First-principles data

crystal	system	functional	remark	adsorption energy E_ads (negative = exothermic) [eV]
RuO4 on amorphous SiO2 with fluorine at 4.1 per nm²	molecularly adsorbed at 0.69 per nm²	r²SCAN+rVV10	not checked against measurements; one small patch, and a learned potential made the glass; the surface is metastable, as it has a lower form	-0.51